Simulation summary

## rhombohedral Sr<sub>2</sub>RhRuO<sub>6</sub> [R-3, rhombohedral]
r2SCAN results
mean Sr on-site force constant: 115 N/m
mean Rh on-site force constant: 387 N/m
mean Ru on-site force constant: 465 N/m
mean O on-site force constant: 174 N/m

## LTT Pr<sub>2</sub>NiO<sub>4</sub>
r²SCAN+U and HSE06 results
maximum polar LO phonon wavenumber: 690 cm⁻¹

## trigonal BaTaSbO<sub>6</sub> [P-31c, trigonal], absolute temperature 300 K
r2SCAN results
median free path of the heat carriers: 21 nm
thermal-conductivity-weighted median phonon group velocity: 2.5 km s⁻¹
κ-weighted median phonon relaxation time: 9.7 ps

## SrAc2H4S2 [I4/mmm], at 300 K
r2SCAN results
median free path of the heat carriers: 58 nm
thermal-conductivity-weighted median phonon group velocity: 2.2 km s⁻¹
κ-weighted median phonon relaxation time: 26 ps

## half-Heusler HfPtSn
r2SCAN results
electronic part of the relative permittivity (ε<sub>el</sub>): 14.7
ionic permittivity: 3.99
refractive index: 3.83
birefringence: 0.000
sub-bandgap reflectance: 0.344
electronic polarizability volume: 12.5 Å³ per formula unit

## TbAu2Al2 [P4/nmm]
r2SCAN results
ρ(300 K): 19 μΩ·cm

## tetragonal NiPd<sub>2</sub>Zn<sub>3</sub> [P4/mmm, tetragonal]
r2SCAN results
ρ<sub>a</sub>(300 K): 6.7 μΩ·cm
electrical resistivity along the c axis at 300 K: 4.8 μΩ·cm

## HgSb2 [P-3m1]
PBEsol+SOC results
plasma energy ħω_p along a: 5.7 eV
plasma energy along the c axis: 6.1 eV

## triclinic ZnIn<sub>2</sub>TeSe<sub>3</sub> [P1, triclinic], absolute temperature 600 K
r²SCAN+rVV10 results
median free path of the heat carriers: 36 nm
thermal-conductivity-weighted median phonon group velocity: 1.8 km s⁻¹
κ-weighted median phonon relaxation time: 17 ps

## orthorhombic KPO<sub>2</sub>F<sub>2</sub> [Pnma, orthorhombic], mobile electrons
r²SCAN+SOC results
thermoelectric power at 300 K and a carrier density of 1e+18 cm⁻³: -421 μV/K
thermoelectric power at 300 K and a carrier density of 1e+19 cm⁻³: -229 μV/K
thermoelectric power at 300 K and a carrier density of 1e+20 cm⁻³: -76 μV/K

## trigonal MgZn<sub>2</sub>N<sub>2</sub> [P-3m1, trigonal]
r2SCAN results
phonon-induced slope of E<sub>g</sub>(T) at 300 K without thermal expansion: -0.21 meV/K
band gap ZPR at fixed lattice parameters: -152 meV
explicit electron-phonon contribution to the E<sub>g</sub> shift at 300 K (zero-point plus thermal): -180 meV

## SrInTaO5 [C2/c]
r2SCAN results
electronic part of the relative permittivity (ε<sub>el</sub>): 3.98
ionic permittivity: 61.2
refractive index: 1.99
birefringence: 0.062
sub-bandgap reflectance: 0.110
electronic polarizability volume: 14.2 Å³ per formula unit

## tetragonal K<sub>2</sub>YbMgBi<sub>2</sub> [P-4m2, tetragonal], absolute temperature 300 K
r²SCAN+rVV10 results
median group velocity of heat-carrying phonons along the direction of lowest thermal conductivity: 1.0 km s⁻¹
median lifetime of phonons carrying heat along the worst-conducting direction: 38 ps

## tetragonal Sc<sub>2</sub>RuIn [P4/mmm, tetragonal]
r2SCAN results
ħω_max: 38 meV

## hexagonal HoCuGe [P6<sub>3</sub>mc, hexagonal]
r2SCAN results
Drude plasma energy: 2.1 eV
root-mean-square Fermi velocity: 0.48 ×10⁶ m/s
logarithmic average phonon frequency ω<sub>log</sub>: 13 meV
λ-weighted rms phonon frequency √⟨ω²⟩: 16 meV
λ⟨(ħω)²⟩: 31 meV²
energy below which phonons contribute 50% of the EPC constant λ: 15 meV

## tetragonal AgMn<sub>2</sub>InTe<sub>4</sub> [I-42m, tetragonal]
r²SCAN+rVV10 results
Ag-projected ⟨ω<sub>ph</sub>⟩: 79 cm⁻¹
Mn-projected ⟨ω<sub>ph</sub>⟩: 156 cm⁻¹
In-projected ⟨ω<sub>ph</sub>⟩: 116 cm⁻¹
Te-projected ⟨ω<sub>ph</sub>⟩: 105 cm⁻¹